Computed values

Q: What does LAK on r2SCAN geometries give for an O atom (bonded to 1 In and 3 Zn; 2.59 Å from the defect) at interstitial H (charge -1; as a hydroxyl; nearest metals Zn at 2.3 Å, Zn at 2.7 Å, Zn at 2.7 Å, Ga at 2.8 Å and In at 2.8 Å) in a-In–Ga–Zn–O with cation ratio In:Ga:Zn = 1:1:4 (remark: such values missed their lab check; a learned potential made the glass; metals trap two of the electrons, and in HSE06 such forms are almost never as stable as charge +1; includes a lasting rearrangement of the glass)?
A: The C_Q(¹⁷O) is 3.69 MHz.

Q: What does r2SCAN molecular dynamics give for the recoil ejection of MoF from the surface of monolayer of MoS2, then modified (S replaced by F: 8.6 per nm²) (kick along the outward normal to the group MoF as a whole with ligands that it shared with its neighbours, which has 3 Mo-S, 2 Mo-F and 2 F-Mo bonds to the surface and whose Mo lies 1.90 Å below the highest atom, 1.40 nm² cell at 0 K, one trajectory after a recoil of 10.65 eV)?
A: The net potential-energy increase ΔEp after 140.5 fs is 7.47 eV, the net potential-energy increase ΔEp after 172.87 fs is 7.84 eV, the net potential-energy increase ΔEp after 215.37 fs is 7.63 eV and the net potential-energy increase ΔEp after 260.43 fs is 7.91 eV.